DFT results

lead dioxide (space group Pnma), hydrogen-for-oxygen substitution (4-fold site), on 1 of 16 sublattice sites
functional: r2SCAN
substitution energy: 1.85 eV

Zr$_{3}$TiSe$_{8}$ (space group R-3m), indium-for-zirconium substitution, on 1 of 6 sublattice sites
functional: HSE06+D3(BJ)
substitution energy: 4.11 eV

Sc$_{2}$PdAu (space group P4/mmm), lutetium-for-scandium substitution, on 1 of 16 sublattice sites
functional: HSE06
substitution energy: 0.03 eV

As$_{5}$Te$_{7}$I (space group P1), selenium-for-arsenic substitution (site 1 of 5), on 1 of 10 sublattice sites
functional: MS-B86bl
remark: doubtful: it includes the strain energy of another functional's geometry
substitution energy: 0.66 eV

Nb$_{6}$CP$_{2}$ (space group C2/m), vanadium-for-niobium substitution (14-fold site), on 1 of 18 sublattice sites
functional: rMS-RPBEl
remark: doubtful: it includes the strain energy of another functional's geometry
substitution energy: 0.48 eV

Ca2CuO3 (space group Immm), Al substituting for Cu, 1 in 5
functional: PET-OMat-S (machine-learned potential)
substitution energy: -3.60 eV

CoNi$_{3}$Al$_{4}$ (space group P4/mmm), iron-for-cobalt substitution, on 1 of 8 sublattice sites
functional: r2SCAN+rVV10
substitution energy: 0.71 eV

Heusler TiCo2Al (space group Fm-3m), Ni substituting for Co, 1 in 16
functional: r2SCAN
remark: doubtful: it includes the strain energy of another functional's geometry
substitution energy: -0.16 eV

RbGaSbH (space group P3m1), tellurium-for-antimony substitution, on 1 of 9 sublattice sites
functional: PET-MAD-S 1.6 (machine-learned potential)
substitution energy: -0.50 eV

copper(III) oxide (space group Fdd2), zinc-for-copper substitution, on 1 of 12 sublattice sites
functional: vdW-DF2
remark: doubtful: it includes the strain energy of another functional's geometry
substitution energy: -1.20 eV

PbSn$_{3}$Se$_{4}$ (space group Cmmm), sulfur-for-selenium substitution (next to 1 Pb and 5 Sn), on 1 of 16 sublattice sites
functional: LDA
remark: doubtful: it includes the strain energy of another functional's geometry
substitution energy: -0.13 eV

chrome carbide (space group Cmcm), cobalt-for-chromium substitution (site 1 of 2), on 1 of 18 sublattice sites
functional: HSE06
substitution energy: 0.22 eV

gamma-CuTi-type TiAg, bismuth-for-titanium substitution, on 1 of 16 sublattice sites
functional: HSE06
substitution energy: 0.87 eV

HfGe2SiO8 (space group C2/m), Sb substituting for Ge, 1 in 4
functional: r2SCAN
remark: doubtful
substitution energy: 2.94 eV

IrCuAl$_{2}$ (space group Cmme), germanium-for-aluminum substitution (14-fold site), on 1 of 24 sublattice sites
functional: SOGGA11
remark: doubtful: it includes the strain energy of another functional's geometry
substitution energy: 1.72 eV

Ni$_{3}$In$_{2}$Se$_{2}$ (space group R-3m), aluminum-for-nickel substitution, on 1 of 12 sublattice sites
functional: HSE06
substitution energy: 0.26 eV

zirconium pentatelluride (space group Cmcm), bismuth-for-zirconium substitution, on 1 of 6 sublattice sites
functional: vdW-DF-C09
remark: doubtful: it includes the strain energy of another functional's geometry
substitution energy: 3.86 eV

L21 TiCu$_{2}$Al, tungsten-for-copper substitution, on 1 of 16 sublattice sites
functional: LDA
remark: doubtful: it includes the strain energy of another functional's geometry
substitution energy: 1.22 eV

Mn$_{2}$Au$_{3}$Al (space group P4mm), silver-for-gold substitution (next to 4 Al, 1 Au and 5 Mn), on 1 of 12 sublattice sites
functional: HSE06
remark: doubtful: it includes the strain energy of another functional's geometry
substitution energy: 0.77 eV

Al$_{4}$Zr$_{2}$C$_{5}$ (space group R-3m), silver-for-zirconium substitution, on 1 of 6 sublattice sites
functional: r2SCAN
substitution energy: 7.00 eV

wolframite-type InVO4 (space group P2/c), C substituting for O (4-fold site), 1 in 32
functional: r2SCAN
substitution energy: 6.08 eV

L12 TiPt$_{3}$, cobalt-for-platinum substitution, on 1 of 24 sublattice sites
functional: r2SCAN
substitution energy: 0.79 eV

Y$_{4}$IrTe$_{3}$ (space group Cmmm), lanthanum-for-yttrium substitution (next to 2 Ir and 4 Te), on 1 of 16 sublattice sites
functional: SevenNet-0 (machine-learned potential)
substitution energy: -0.16 eV

Ga$_{7}$P$_{4}$As$_{2}$Sb (space group R3m), magnesium-for-gallium substitution (site 3 of 7), on 1 of 21 sublattice sites
functional: SG4
remark: doubtful: it includes the strain energy of another functional's geometry
substitution energy: 0.06 eV

MgAgAs-type TiPtGe, magnesium-for-germanium substitution, on 1 of 8 sublattice sites
functional: r2SCAN+rVV10
substitution energy: 1.90 eV

BaAgBi (space group P63/mmc), La substituting for Ba, 1 in 8
functional: GAM
substitution energy: 0.26 eV

Fe$_{3}$Co$_{2}$Pt$_{3}$Ni$_{4}$ (space group Pmm2), gallium-for-nickel substitution (next to 4 Fe, 2 Ni and 6 Pt), on 1 of 16 sublattice sites
functional: GAM
remark: doubtful: it includes the strain energy of another functional's geometry
substitution energy: -0.99 eV

YPdAl$_{5}$ (space group P4/mmm), silver-for-palladium substitution, on 1 of 4 sublattice sites
functional: HSE06
substitution energy: 2.79 eV

Ta$_{4}$TiC$_{5}$ (space group R-3m), boron-for-carbon substitution (site 2 of 3), on 1 of 20 sublattice sites
functional: r2SCAN
substitution energy: 0.12 eV

Ni3Sb2As2 (space group P21/c), Ag substituting for Ni (8-fold site), 1 in 12
functional: PET-OMat-S (machine-learned potential)
substitution energy: 1.45 eV

scrutinyite-type tin dioxide, lutetium-for-tin substitution, on 1 of 8 sublattice sites
functional: r2SCAN+rVV10
substitution energy: -2.52 eV

SrRhZnIn (space group R3m), platinum-for-rhodium substitution, on 1 of 8 sublattice sites
functional: r2SCAN+SOC
remark: doubtful: it includes the strain energy of another functional's geometry
substitution energy: -0.80 eV